Simulation summary

| compound | theory | remark | result |
|---|---|---|---|
| surface reaction CHNH$_2$_ads → CHNH_ads + H_ads on single-crystal Ru(10-11) | harmonic transition-state theory on rev-vdW-DF2 | this method missed its lab check on barriers | log10(k$_f$/s⁻¹) at 200 °C 7.4; log10(k$_f$/s⁻¹) at 300 °C 8.4; log10(k$_f$/s⁻¹) at 400 °C 9.1; log₁₀(k_−1/s⁻¹), reverse step, per site with θ = 1 for each reacting adsorbate, T = 300 °C 0.4 |
| dissociation step *MoO$_2$(CH$_3$)Br → *MoO$_2$Br + *CH$_3$ on the (321) facet of Mo | harmonic transition-state theory on RPBE//rev-vdW-DF2 | further bonds break past the saddle | log10(k$_f$/s⁻¹) at 200 °C 9.2; log10(k$_f$/s⁻¹) at 300 °C 9.8; log10(k$_f$/s⁻¹) at 400 °C 10.3; log₁₀(k_−1/s⁻¹), reverse step, per site with θ = 1 for each reacting adsorbate, T = 300 °C 1.9 |
| SiHF* -> SiF* + H* on IrSi(011) with Si termination, in the b < a < c setting | harmonic transition-state theory on RPBE//rev-vdW-DF2 | - | log10(k$_f$/s⁻¹) at 200 °C 7.9; log10(k$_f$/s⁻¹) at 300 °C 8.7; log10(k$_f$/s⁻¹) at 400 °C 9.3; log₁₀(k_−1/s⁻¹), reverse step, per site with θ = 1 for each reacting adsorbate, T = 300 °C 8.3 |
| CNC(CH3)NC* + O* → CNC(CH2)NC* + OH* step on the (111) surface of Rh | harmonic transition-state theory on rev-vdW-DF2 | this method missed its lab check on barriers | log10 of the forward rate constant in s⁻¹ at 200 °C, per site at unit coverages -2.9; log10 of the forward rate constant in s⁻¹ at 300 °C, per site at unit coverages -0.2; log10 of the forward rate constant in s⁻¹ at 400 °C, per site at unit coverages 1.6; log₁₀(k_−1/s⁻¹), reverse step, per site with θ = 1 for each reacting adsorbate, T = 300 °C 8.5 |